Compound & Symmetry & Method & Remark & Result \\
\hline
Rb2 S1 Sb2 Se1 Te2 & P1, No. 1 & LDA & doubtful & hole effective mass (harmonic mean over directions) 0.718 m_0 \\
Cd4 S3 Se1 Te2 Zn2 & C2, No. 5 & r²SCAN & doubtful & hole effective mass (harmonic mean over directions) 0.280 m_0 \\
Cd4 Po2 S1 Se1 & I-4, No. 82 & r²SCAN & - & hole effective mass (harmonic mean over directions) 0.105 m_0; highest zone-center phonon frequency of the computed cell 252.0 1/cm; energy relative to the composition-weighted average of Cd2SPo and Cd2SePo in their I-42d forms 0.591 meV per atom \\
Cd3 S5 Se1 Zn3 & P3m1, No. 156 & r²SCAN & - & hole effective mass (harmonic mean over directions) 0.424 m_0 \\
As1 Cu1 Li2 S4 & I-42m, No. 121 & SCAN+rVV10 & - & hole effective mass (harmonic mean over directions) 1.036 m_0 \\
Zn2Cd2SeTe3 & C2 & GGA-PBEsol & - & hole effective mass (harmonic mean over directions) 0.160 m_0; arithmetic mean of the Voigt and Reuss shear moduli 19.01 GPa; aggregate Young's modulus Y (VRH) 50.40 GPa; Poisson's ratio from the Hill-averaged bulk and shear moduli 0.326; polycrystalline longitudinal sound velocity 3.566 km/s \\
Ca1 F6 Pd1 & Fm-3m, No. 225 & r²SCAN & doubtful & hole effective mass (harmonic mean over directions) 4.595 m_0 \\
Be2 Se4 Te1 Zn3 & R3m, No. 160 & vdW-DF-cx & - & hole effective mass (harmonic mean over directions) 0.331 m_0 \\
Cs2 S2 Se2 Sr1 Zn2 & C2/m, No. 12 & optB88-vdW & - & hole effective mass (harmonic mean over directions) 0.687 m_0; energy relative to the composition-weighted average of Cs2SrZn2Se4 and Cs2SrZn2S4 in their C2/m forms -8.536 meV per atom \\
Be4 S7 Se1 Zn4 & P3m1, No. 156 & GGA-PBEsol & - & hole effective mass (harmonic mean over directions) 0.554 m_0; arithmetic mean of the Voigt and Reuss shear moduli 43.78 GPa; aggregate Young's modulus Y (VRH) 111.9 GPa; elastic stiffness c11 140.9 GPa; elastic stiffness c12 56.47 GPa \\
Fe2 Li3 Nb3 Os1 Sn3 & Imm2, No. 44 & GGA-PBEsol & doubtful & hole effective mass (harmonic mean over directions) 0.777 m_0 \\
Ag1 H1 I2 & I4/mcm, No. 140 & r²SCAN & doubtful & hole effective mass (harmonic mean over directions) 1.244 m_0 \\
cesium dititanate (Cs2Ti2O5) & C2/m, No. 12 & HSE & doubtful & hole effective mass (harmonic mean over directions) 2.409 m_0 \\
Ag1 Cd1 Cs1 Te2 & I-4m2, No. 119 & GGA-PBEsol & - & hole effective mass (harmonic mean over directions) 0.360 m_0; arithmetic mean of the Voigt and Reuss shear moduli 7.67 GPa; aggregate Young's modulus Y (VRH) 20.75 GPa; elastic stiffness c11 52.97 GPa; elastic stiffness c12 9.53 GPa \\
ScBiSe3 & P21/m & r²SCAN & - & hole effective mass (harmonic mean over directions) 0.510 m_0; arithmetic mean of the Voigt and Reuss shear moduli 15.14 GPa; aggregate Young's modulus Y (VRH) 38.88 GPa; Poisson's ratio from the Hill-averaged bulk and shear moduli 0.284; polycrystalline longitudinal sound velocity 2.950 km/s \\
Ca2 La1 Nb1 O6 & C2/m, No. 12 & SG4 & - & hole effective mass (harmonic mean over directions) 2.201 m_0 \\